First-principles data

Task: estimate the r2SCAN result for the H$_{2}$ interstitial in melt-quenched amorphous InGaZnO$_{4}$ (quench rate: 270 K/ps) (remark: a learned potential made the glass; not checked against measurements).
Answer: standard deviation of the lowest single-hop H$_{2}$ migration barrier over void-adjacent sites in charge state 0 0.46 eV and standard deviation across sites adjoining voids of the lowest barrier height ΔE‡ for one-step conversion of H$_{2}$ to M–H plus hydroxyl (net charge 0) 0.16 eV